DFT results

tetragonal zircon VBiO4 (100), 7.3 Å thick by r²SCAN+D3(BJ)-ATM => specific surface energy 0.45 J m⁻²